Calculated properties

Calculations on rhombohedral Tl3AsTe3 (R3m, rhombohedral) with r2SCAN+rVV10 yield a V/N of 35 Å³/atom. Calculations on YAB (yttrium aluminium borate) with r2SCAN yield a high-frequency relative permittivity of 3.08, a lowest Γ-point optical vibrational wavenumber of 83 cm⁻¹ and a highest Γ-point phonon frequency including LO–TO splitting of 1467 cm⁻¹.